Computed values

Calculations on trisilylamine adsorbed on GaN(0001), with OH on three in four of the top Ga atoms and H2O on the rest (coverage 0.95 per nm², intact) with r²SCAN+rVV10 (remark: not checked against measurements; the slab has an unscreened polarization field; the surface is metastable, as it has a lower form) yield an E_slab+ads − E_slab − E_ads,free of -0.49 eV.
With rev-vdW-DF2, we obtain for Br-precovered Mo(321) (6.3 Br per nm²) with adsorbed H2O (surface cell area 1.11 nm²) (remark: this method missed its lab check on clean surfaces) a chemisorption or physisorption energy (negative if bound) of -0.60 eV and a change in adsorption energy relative to the clean surface (positive = weaker binding) of 0.25 eV.
With r²SCAN+rVV10//rev-vdW-DF2, we obtain for IrF6 adsorbed on Ir(111) precovered with 21.3 B per nm² (1.03 nm² cell) (remark: the same calculation in rev-vdW-DF2 missed its lab check on clean surfaces; the surface itself rearranges; an adsorbed state may be short-lived; the search may have missed a lower arrangement of the layer) a chemisorption or physisorption energy (negative if bound) of -5.25 eV and a change in adsorption energy relative to the clean surface (positive = weaker binding) of -2.34 eV.
With optB88-vdW//rev-vdW-DF2, we obtain for O-precovered Ru(0001) (11.8 O per nm²) with adsorbed BH3 (surface cell area 1.02 nm²) (remark: the same calculation in rev-vdW-DF2 missed its lab check on clean surfaces) a chemisorption or physisorption energy (negative if bound) of -1.25 eV and a change in adsorption energy relative to the clean surface (positive = weaker binding) of 1.51 eV.
Calculations on HCOOH adsorbed on a (211) rhodium surface already carrying 1.7 acetylacetonate groups per square nanometer (1.78 nm² cell, acac: acetylacetonate) with optB88-vdW//rev-vdW-DF2 (remark: the same calculation in rev-vdW-DF2 missed its lab check on clean surfaces) yield a chemisorption or physisorption energy (negative if bound) of -1.01 eV.